Calculated properties

1. (211) Mo3Sb7 surface (space group Im-3m): r²SCAN specific surface energy 0.9 J/m^2
2. Li5HO2 (space group Imm2): r²SCAN theoretical Eg 5.1 eV
3. BaCu4Se3 (space group Cmcm): r²SCAN mean atomic volume 20 Å³/atom
4. MgO: MgO with 1 B and 2 H added, and 1 Mg removed, in charge state +1, structure d342fe: PBEsol energy change from the start -1.81 eV
5. (010) BaLaAl surface (space group Cmcm): GGA-PBE workfunction 2.3 eV
6. (001) YHfPt2 surface (space group Pmmn): r²SCAN+rVV10 specific surface energy 1.3 J/m^2
7. Ca3(BO3)2 (space group R-3c): r²SCAN ρ_calc 3.12 g/cm3, ΔE vs. competing phases -52 meV per atom, cohesion energy 6.39 eV per atom; vs experiment: density = 3.1 g/cm³
8. CsTl2F3 (space group P21/m), (101) surface: r²SCAN+rVV10 specific surface energy 0.2 J/m^2